Crystal  Space group  System  Method  Remark  Result
[Zn(C5H10NO2S)(H2O)3]+ (solvent: water)  -  octahedral, singlet, ligand bound by 1 amine N, 1 carboxyl O and 1 thioether S; ligand, in any protonation state: L-methioninate  ωB97M-V/SMD//B3LYP-D4 with 12 explicit outer waters  -  total outer-water charge (IAO) 0.20 e
exit-channel complex of the gas-phase protolysis MoF6 + CH3C(O)OH ⟶ Mo(CH3C(O)O)F5 + HF  -  singlet  ωB97X-D3(BJ)  -  H–F distance (bond formed in the reaction) 0.94 angstrom; H-F Mayer bond order (bond formed by the reaction) 0.94
decomposition of chemisorbed or physisorbed CHOH to surface-bound HCO and H on Hf/N-terminated HfN(100)  -  -  harmonic transition-state theory on optB88-vdW//rev-vdW-DF2  the same calculation in rev-vdW-DF2 missed its lab check on barriers  log10 k_fwd (s⁻¹) at 200 °C 6.6; log10 k_fwd (s⁻¹) at 300 °C 7.6; log10 k_fwd (s⁻¹) at 400 °C 8.3; log10 of the reverse reaction rate per site in s⁻¹ at unit coverages and 300 °C -6.1
substitutional carbon (C_O) near the interface in an amorphous Al2O3-on-In3GaZn2O8 stack, both layers amorphous  -  0.3 Å into the amorphous Al2O3 from interface 1  HSE06  one site in one model; shallow levels aren't counted; includes a wider rearrangement of the stack  stable charge state across the a-In3GaZn2O8 band gap 6 e
interstitially dissolved B in the subsurface region of RhAl(110) terminated by Al and Rh  -  1.3 B atoms/nm², most stable site 2.15 to 4.3 Å deep  RPBE on rescaled rev-vdW-DF2 geometries  the same calculation in rev-vdW-DF2 missed its lab check on pure metals  formation energy of absorbed B from gas-phase BH3 with 3/2 H2(g) as by-product (negative means exothermic) 2.26 eV; energy relative to the adsorbed state B* 2.40 eV
otherwise bare GaSb(110)  -  reaction CH3* + H* → CH4(g) (recombinative desorption) at two top atoms that face each other across a trough (Ga-CH3 and Sb-H), 1.58 nm² cell  transition-state theory on ωB97M-V//r2SCAN+rVV10  r2SCAN+rVV10 missed its lab check on barriers  log10 of the rate constant in s⁻¹ at 400 °C 2.0; log10 of the rate constant in s⁻¹ at 550 °C 3.9; log10 of the rate constant in s⁻¹ at 700 °C 5.2
cyclo[CH2CH2CH2CH2CH2CH2CH2CH]* → cyclo[CH2CH2CH2CH2CH2CH2CHCH]* + H* on Ir(100)  -  -  rev-vdW-DF2  -  C-H bond length in the transition state (breaking bond) 1.45 angstrom; absolute value of the transition-state imaginary frequency, frozen slab 764 cm-1; Q_ads^TS (Bader, net) 0.06 e; zero-point vibrational energy correction to the forward reaction barrier -0.12 eV
HfS2  P-3m1  1T polytype, in shear on (0001) along [-1100], other stresses relaxed  r2SCAN+rVV10  the indices depend on the axes' setting, which may be turned 180° about c from the usual one  strain normal to the shear plane at 1.4% shear strain 0.0 %; strain normal to the shear plane at 3.5% shear strain 0.3 %; strain normal to the shear plane at 7% shear strain 1.1 %; strain normal to the shear plane at 10.5% shear strain 2.3 %; strain normal to the shear plane at 12.2% shear strain 3.1 %; strain normal to the shear plane at 14% shear strain 3.9 %
product complex of the gas-phase silylation Cu(iPr-amd) + SiHCl3 → Cu(SiCl3) + HiPr-amd  -  singlet; HiPr-amd: N,N'-diisopropylacetamidine, iPr-amd: N,N'-diisopropylacetamidinate  ωB97M-V//ωB97X-D3(BJ)  not checked against measurements  H_rel (298 K, separated reactants as zero) -204.4 kJ/mol
clean MgO(100) surface  -  surface Mg atom (bonded to 5 O; 2.2 Å below the adsorbate-free surface's top heavy atom) beside intact adsorbed TaCl5, coverage 0.71 per nm²  r2SCAN+rVV10  a bond of the surface opens  d_min(Mg–O) 2.02 angstrom; longest Mg-O bond distance 2.06 angstrom
SiH2I2 adsorbed on Si-terminated Mo3Si(110) precovered with 5.9 I per nm²  -  1.35 nm² cell  optB88-vdW//rev-vdW-DF2  the same calculation in rev-vdW-DF2 missed its lab check on clean surfaces; an adsorbed state may be short-lived; it may split as it lands; it binds differently on the clean surface  adsorption energy relative to that on the clean surface (positive = destabilized) 1.22 eV
reaction Al(CH3)2Cl* → Al(CH3)Cl* + CH3* on Al/Sc-terminated Al3Sc(111) precovered with 2.5 (MeCp) per nm²  -  2.03 nm² cell  harmonic transition-state theory on rev-vdW-DF2  this method missed its lab check on clean surfaces' barriers; the surface itself rearranges; the layer rearranges into a higher form than its reference, and a lower one may exist; may include a further rebuilding of the surface; may be too fast, as any rise to the separated fragments isn't counted  log10 k_fwd (s⁻¹) at 200 °C 6.3; log10 k_fwd (s⁻¹) at 300 °C 7.3; log10 k_fwd (s⁻¹) at 400 °C 8.1